Q: What does SevenNet-l3i5 (machine-learned potential) give for Au2BaS4Sn (space group I222)?
A: The VRH shear modulus G is 6.96 GPa, the isotropic Young's modulus in the Voigt–Reuss–Hill (VRH) scheme is 19.01 GPa, the isotropic Poisson ratio (VRH) is 0.365, the polycrystalline P-wave velocity is 2.383 km/s, the transverse elastic wave velocity in the polycrystal is 1.099 km/s and the θD from elastic constants is 121.4 K.

Task: estimate the r²SCAN result for AsMnNb (space group P-62m) (remark: not the ground state; doubtful).
Answer: VRH shear modulus G 63.55 GPa, isotropic Young's modulus in the Voigt–Reuss–Hill (VRH) scheme 165.0 GPa, elastic stiffness constant C11 194.6 GPa, elastic stiffness constant C12 73.11 GPa, elastic stiffness constant C13 124.1 GPa and elastic stiffness constant C33 221.3 GPa